carborundum in No. 186, Sc substituting for Si at the C-core basal-plane 90° Shockley partial, 4H polytype, Burgers vector 1/3⟨1-100⟩, line along ⟨11-20⟩, glide plane (0001), core structure: glide set, with the double-period reconstruction, one defect per 12.3 Å of line / r2SCAN meta-GGA (remark: not checked against measurements) / charge transition level ε(0/-1) at the dislocation core, relative to the bulk VBM: 0.85 eV / (0/-1) transition level above the bulk valence band maximum for the defect in bulk material: 0.23 eV
TiN(111) terminated by a full NH layer at the next N lattice sites, reaction N-H* + SiH2Cl2 → N-SiH2Cl* + HCl (first ligand exchange), slab model with a 0.93 nm² lateral cell / r2SCAN+rVV10 / d(Si-N) of the new bond, product: 1.68 Å
aqueous-phase Si–N bond scission in the SiCN cluster model Si(CH3)(NH2)2-NHSiH3 by HO2⁻ without O–O cleavage in the anion, 3 additional explicit H₂O, etchant at 1 mol L⁻¹, alternative pathway (associative) rather than the lowest found / ωB97M-V/C-PCM//B3LYP-D4 (remark: this method missed its lab check; ωB97M-V's Si-N barriers are far below those from measured etch rates) / activation free energy at 25 °C (largest rise from the reactants or any earlier minimum): 71.9 kJ mol⁻¹
amorphous In-Ga-O with In:Ga = 2:1, In atom (bonded to 5 O; to 6 O without the defect; 3.01 Å from the defect) at interstitial H (charge +1; as a hydroxyl; nearest metals In at 2.3 Å, Ga at 2.4 Å, Ga at 2.7 Å, In at 3.0 Å and In at 3.2 Å) / HSE06 on r2SCAN geometries (remark: such values missed their lab check, which had only other elements; a learned potential made the glass) / ¹¹⁵In C_Q: -212 MHz
reduced-density amorphous SiO2, reaction Si-O + H2 → Si-H + H-O of one molecule with one Si-O bond, attack on Si bonded to 4 O, cleaving one typical 1.61 Å bond to O that bridges 2 Si at 146° / r2SCAN+rVV10 (remark: this method missed its lab check on reaction energies; the glass is a bond-switching model; the attacked bond doesn't fully break) / change in Gibbs free energy on reaction at 1 bar per gaseous species and 25 °C: 2.25 eV / change in Gibbs free energy on reaction at 1 bar per gaseous species and 400 °C: 2.71 eV / change in Gibbs free energy on reaction at 1 bar per gaseous species and 900 °C: 3.33 eV
gaseous B(iPr)3, name: triisopropylborane / r2SCAN-D4//ωB97X-D3(BJ) / ionization energy (adiabatic): 8.20 eV
amorphous InGaZnO4, reaction Zn-O + H2S → Zn-SH + H-O of one molecule with one Zn-O bond, at one 2 Å bond picked for a low transition state, with the attacked Zn bonded to 4 O, and the leaving O to 1 Ga, 2 Zn and 1 In at angles of 111°, 120° and 122° to the bond / rev-vdW-DF2 on r2SCAN+rVV10 geometries (remark: the same calculation in r2SCAN+rVV10 missed its lab check on reaction energies; a learned potential made the glass; other bonds change too; the search is unsure in glasses with a metal; the molecule falls apart with next to no barrier) / energy of reaction from the separated gas molecule and glass, negative when energetically favored: 0.62 eV
surface reaction Ta(CH3)2(NH)Cl2(ads) + H(ads) → Ta(CH3)(NH)Cl2(ads) + CH4(ads) on N-terminated ε-TaN(10-11) / harmonic transition-state theory on r2SCAN+rVV10//rev-vdW-DF2 (remark: the same calculation in rev-vdW-DF2 missed its lab check on barriers; a lower path, on which other bonds change too, may exist; the barrier may be far too high, as the path may not begin at the reactant's lowest pose) / base-10 logarithm of the per-site forward rate constant in s⁻¹ at 200 °C and unit coverages: -9.9 / base-10 logarithm of the per-site forward rate constant in s⁻¹ at 300 °C and unit coverages: -5.8 / base-10 logarithm of the per-site forward rate constant in s⁻¹ at 400 °C and unit coverages: -3.0